DFT results

Crystal & Symmetry & Functional & Remark & Result \\
\hline
Nb1 Ni1 Pt5 & P4/mmm & r2SCAN & - & bulk modulus K 231 GPa \\
Ba2 Fe1 O5 Sc1 & Cmc2_1 & r2SCAN+U shifted to the HSE06 gap & - & index of refraction along a at a wavelength of 589 nm 2.05; real part of the refractive index for E ∥ b at 589 nm 2.02; c-axis refractive index at 589 nm 1.98 \\
K3P & P63/mmc & r2SCAN+rVV10 shifted to the HSE06 gap & - & computed blueshift of the absorption onset from the bandgap 0.14 eV; direct-transition absorption onset at α = 10 × 10⁴ cm⁻¹ 1.93 eV; 589 nm absorption coefficient due to k-conserving transitions 12 per μm; η_max of an ideal 0.5 μm thick solar cell (direct transitions only) 25.9 % \\
RbK2Cu3P2 & R-3m & r2SCAN & - & ⟨q_Bader⟩(Rb) 0.76 e; ⟨q_Bader⟩(K) 0.76 e; ⟨q_Bader⟩(Cu) 0.00 e; ⟨q_Bader⟩(P) -1.14 e \\
Gd1 P2 S6 Tl1 & P2_1 & r2SCAN+rVV10 shifted to the HSE06 gap & - & direct-transition absorption onset at α = 1 × 10⁴ cm⁻¹ 3.23 eV; computed blueshift of the absorption onset from the bandgap 0.59 eV; direct-transition absorption onset at α = 10 × 10⁴ cm⁻¹ 3.99 eV; 589 nm absorption coefficient due to k-conserving transitions 0.00 per μm; η_max of an ideal 0.5 μm thick solar cell (direct transitions only) 2.5 % \\
Sr4MnAs4 & P42/nmc & r2SCAN+rVV10 & - & Drude plasma energy ħΩ_p 1.25 eV; root mean square (RMS) electron velocity on the Fermi surface 2.69 ×10⁵ m/s; electrical resistivity times electron MFP 90.4 ×10⁻¹⁶ Ω m²; minimum plasma frequency 0.80 eV; maximum plasma frequency 1.42 eV; resistivity–mean free path product along the best axis 71.5 ×10⁻¹⁶ Ω m² \\
I4 Rb1 Tl1 Zn1 & P2_1/m & r2SCAN+rVV10 & - & minimum zinc–iodine bond distance d_min 2.58 Å; minimum thallium–iodine bond distance d_min 3.52 Å; minimum rubidium–iodine bond distance d_min 3.56 Å \\
Ga6 Ni4 Sr1 & P-6m2 & r2SCAN & metallic, and in good metals electrons carry most of the heat & K/μ 2.08; longitudinal wave speed cL 4.99 km/s; transverse speed of sound 2.70 km/s; mean sound speed 3.02 km/s; ΘD 364 K; κL,min 0.95 W/m·K \\